Calculations on Si_Y in cubic yttrium sesquioxide with HSE06 hybrid DFT (remark: some electrons of Si_Y(-2) may be the host's own) yield a trap level Et − Ev (1-/2-) of 5.47 eV and a trap depth Ec − Et (1-/2-) of 0.19 eV. With r2SCAN with HSE06 band edges, we obtain for C_N in K-phase YSiO2N (space group C2/c) (frac. coords [0.04, 0.05, 0.87], Wyckoff symbol 8f) (remark: By its imaginary polar vibration the perfect crystal would distort at 0 K, and these numbers are for the undistorted form) a trap level Et − Ev (3+/2+) of 1.27 eV, a trap depth Ec − Et (3+/2+) of 4.50 eV, a trap level Et − Ev (0/1-) of 2.40 eV and a trap depth Ec − Et (0/1-) of 3.37 eV. With DD-RSH-CAM, we obtain for Sn on In's site in orthorhombic LaInO3 (space group Pnma) (remark: further charges may be stable) a trap level Et − Ev (1+/1-) of 5.11 eV and a trap depth Ec − Et (1+/1-) of 0.17 eV. Calculations on Zr_i in Sr2Zr3O8 (space group C2/m) with DD-RSH-CAM yield a trap level Et − Ev (4+/3+) of 4.94 eV, a trap depth Ec − Et (4+/3+) of 2.26 eV, a trap level Et − Ev (1+/0) of 6.11 eV, a trap depth Ec − Et (1+/0) of 1.09 eV, a trap level Et − Ev (0/1-) of 6.48 eV and a trap depth Ec − Et (0/1-) of 0.72 eV. Calculations on In on Bi's site in BiIn3S4 (space group Cc) with HSE06 hybrid DFT yield a trap level Et − Ev (2+/1+) of 1.16 eV, a trap depth Ec − Et (2+/1+) of 0.04 eV, a trap level Et − Ev (1+/0) of 1.19 eV and a trap depth Ec − Et (1+/0) of 0.01 eV. With r2SCAN with HSE06 band edges, we obtain for Hf_Dy in DyPS4 (space group I4_1/acd) (site 8a: 0 0.25 0.38) (remark: further charges may be stable; 4f levels left out) a trap level Et − Ev (1+/1-) of 2.37 eV and a trap depth Ec − Et (1+/1-) of 0.84 eV. With DD-RSH-CAM, we obtain for Nb_Zr in Ca2ZrO4 (space group Pbam) a trap level Et − Ev (1+/0) of 4.54 eV, a trap depth Ec − Et (1+/0) of 2.40 eV, a trap level Et − Ev (0/1-) of 6.23 eV and a trap depth Ec − Et (0/1-) of 0.72 eV. Calculations on Ac_Rb in Rb3Ac2BiS6 (space group C2/m) (at (x, y, z) = (0, 0.33, 0), Wyckoff 4g) with HSE06 hybrid DFT (remark: further charges may be stable) yield a trap level Et − Ev (2+/0) of 2.72 eV and a trap depth Ec − Et (2+/0) of 1.04 eV.